DFT results

With r2SCAN+rVV10, we obtain for a single Zn adatom at a B step (with a triangular microfacet) of Pd(111) (remark: the slab's magnetism may be an artefact) a step attachment energy at the ascending step edge, relative to the terrace (negative if bound to the step) of -0.769 eV.
Calculations on SiH₃CH₃(ad) → SiH₂CH₃(ad) + H(ad) on Ni/Si-terminated NiSi(111) precovered with PF₃ at 2.6 × 10¹⁴ cm⁻² (lateral cell area: 1.16 nm²) with harmonic transition-state theory on r2SCAN+rVV10//rev-vdW-DF2 (remark: the same calculation in rev-vdW-DF2 missed its lab check on clean surfaces' barriers; the layer rearranges into a higher form than its reference, and a lower one may exist) yield a lg(k_rev/s⁻¹) at 300 °C, site-normalised, unit coverages of -0.7.
With r2SCAN on r2SCAN+rVV10 geometries, we obtain for a surface C atom (bonded to H and 3 C; 0.1 Å above the adsorbate-free surface's top heavy atom) beside reacted H2O (split into OH (on C) and H (on C)) on bare diamond(100), with symmetric dimers (2×1) (adsorbed at a surface density of 0.99 × 10¹⁴ per cm²) (remark: other products may be lower) a ground-state partial charge on C from Bader analysis of 0.01 e and a Bader charge on C in the core-hole state, including the charge of the hole of -0.99 e.
With r2SCAN+rVV10, we obtain for the band of the antisymmetric C-H stretch of CH3 bonded to N (the higher in wavenumber of 2 such; 2 modes per cell) at the reacting site after the step O-Mo(NMe2)3* → O-MoH(NMe2)2* + MeN=CH2 (earlier: Mo(NMe2)4 binds at O-H and loses NMe2 as HNMe2) on hydroxylated (101) face of α-cristobalite SiO₂ with 4.9 OH nm⁻² present as single silanols (A_cell = 1.6 nm²) (remark: not checked against measurements; the product may have lower forms) an integrated IR absorption intensity per cell, polarised along the surface normal of 2.3 km/mol.
With r2SCAN molecular dynamics, we obtain for the recoil ejection of HfCl from the surface of aminated monoclinic HfO2(001), with 3.8 bridging NH2 and 3.8 bridging OH per nm², then modified (NH2 replaced by Cl: 3.8 per nm²) (Hf at z_top − 2.26 Å (z_top = highest atom), HfCl kicked as one unit along the outward normal with its shared ligands, bonded to the surface via 5 Hf-O and 1 Cl-Hf, A = 1.06 nm², T = 0 K, 14.53 eV recoil, single trajectory, fragment = kicked atoms + ligands that went with them − any that came off) (remark: may be off, as the trajectory didn't conserve energy well) a magnetization inside the outgoing fragment's atomic spheres at 173.23 fs of 0.00 μB, a magnetization inside the outgoing fragment's atomic spheres at 228.42 fs of 0.00 μB, a magnetization inside the outgoing fragment's atomic spheres at 277.06 fs of 0.00 μB and a magnetization inside the outgoing fragment's atomic spheres at 323.53 fs of 0.00 μB.
Calculations on a bilayer of GaSe-type Ga2SSe (Se-Ga-Ga-S from the bottom) on HfS2 in AbC AbbA stacking (stacking order: bottom → top, anions: uppercase, in-plane lattices: strained to match) with rev-vdW-DF2 with spin-orbit coupling (remark: not checked against measurements) yield an absolute Γ-point VBM position (referenced to the vacuum above) of -6.208 eV, a proportion of the valence-band-edge state localised in layer 1 from the bottom of 1 %, a proportion of the valence-band-edge state localised in layer 2 from the bottom of 99 %, a conduction band edge at M with respect to the vacuum level above the slab of -5.515 eV, a proportion of the conduction-band-edge state localised in layer 1 from the bottom of 99 % and a proportion of the conduction-band-edge state localised in layer 2 from the bottom of 1 %.
With r2SCAN with semicore states, we obtain for an O atom (bonded to 3 Ga at 1.85 to 1.90 Å) in amorphous Ga₂O₃ (melt-quench model no. 6, without defects) (remark: such values missed their lab check; a learned potential made the glass) a C_Q(¹⁷O) of 5.43 MHz.
Calculations on Cu on Si's site near the interface of pseudomorphic Si0.75Ge0.25 on Si(001) (2.0 Å deep in Si₀.₇₅Ge₀.₂₅, measured from interface 1, 4-fold coordinated by Si) with TASK (remark: one site in one model; one charge is only metastable) yield a +1/0 trap level above the Si₀.₇₅Ge₀.₂₅ valence band edge of -0.18 eV and a -2/-3 trap level above the Si₀.₇₅Ge₀.₂₅ valence band edge of 0.96 eV.
With RPBE//rev-vdW-DF2, we obtain for BOC(CH₃)(CHC(CH₃)(O)) on Mo(111) (remark: the same calculation in rev-vdW-DF2 missed its lab check) a formation energy with BH₃(g), H₂O(g), CH₄(g) and H₂(g) as reference species of 3.84 eV.
With HISS, we obtain for a missing C atom paired with a substitutional P impurity at the C site (VC–PC) in 4H-carborundum (hh configuration (hexagonal C site + hexagonal C site), total magnetic moment 1 μB for q = 0 and 0 μB for q = -1) (remark: one charge is never the lowest (negative U); such values missed their lab check) a vertical emission energy for radiative electron capture at charge state 0 of 0.36 eV, a vertical photoionisation energy for electron release from charge state -1 of 1.91 eV, an Eem^vert (h⁺ capture, initial q = -1) of 1.77 eV and a vertical optical ionization energy, hole to the valence band, initial charge state 0 of 3.32 eV.
Calculations on a substitutional N impurity at the O site (NO) in hafnium zirconate (Pc, No. 7) (O site, 2 Hf + 2 Zr neighbours at a mean 2.19 Å, net moment 1 μB at charge 0 and 0 μB at charge -1, metastable form at charge 0) with DD-r2SCAN (remark: one charge is never the lowest (negative U); such values missed their lab check) yield a vertical emission energy for radiative electron capture at charge state 0 of 3.06 eV and a vertical photoionisation energy for electron release from charge state -1 of 5.56 eV.
Calculations on the band of the antisymmetric Al-N stretch of N bonded to three Al and Hf (mixed with the Hf-N stretch of N bonded to three Al and Hf; the highest in wavenumber of 3 such; one mode per cell) at the reacting site after the step Hf(NMe2)4 → Hf(NMe2)3* + NMe2* on bare AlN(10-10) (0.9 nm² cell) with HSE06-D3(BJ) (remark: the product may have lower forms) yield a mean bond distance of the stretching bonds of 1.881 angstrom.